DFT results

crystal; symmetry; case; method; electron affinity [eV]
CsLaP4O12(1 0 0) slab; P21; terminated by O over a half layer of O and PO, from the bulk band edges; HSE06; 2.1
Al5C3N(0001) slab; P63/mmc; terminated by Al over C, from the bulk band edges; HSE06; 2.4
Ni4TiGeO8(3 1 1) slab; F-43m; terminated by a half layer of Ni over 4 O and Ge, from the bulk band edges; r2SCAN+U; 3.6
C14H16N2O8Zn(0 1 0) slab; P-1; terminated by O over 2 H, a half layer of H, O and CH, from the bulk band edges; HSE06; 4.3
Ag2HgSiS4(0 0 1) slab; I-42m; terminated by a half layer of Ag over 2 S, from the bulk band edges; r²SCAN; 4.4
C13H14Cl2N2Pb; P21/m; (011) surface, ending in Cl over PbH, H, C, CH, H, NCl, C2N and CH, from the bulk band edges; HSE06; 2.7
SnW3(PO4)6; P1; (1-11) surface, ending in O over O and O, from the bulk band edges; r2SCAN+U; 6.0
rhombohedral AgBiSe2(0001) slab; R-3m; terminated by a half layer of Ag over Se, from the bulk band edges; HSE06; 4.3
Ca4SiN4; P21/c; (10-1) surface, ending in Si over N, from the bulk band edges; HSE06; 1.9
Na2UTe2O10(2 0 -1) slab; C2/m; terminated by O over Na, from the bulk band edges; HSE06; 4.5
Nb3O5; Cc; (102) surface, ending in Nb3O5 over Nb3O5, from the bulk band edges; HSE06; 4.0
InAlCl4(2 1 0) slab; Pnma; terminated by Cl over Cl and Cl, from the bulk band edges; r2SCAN+rVV10; 2.8